First-principles data

We ran SOGGA on orthorhombic CaHN [No. 40] and found that its average volume per atom is 10.7 Å^3/atom.
We ran PBEsol on Hf6NbCr2In3 [Cmmm] and found that its average volume per atom is 19.1 Å^3/atom.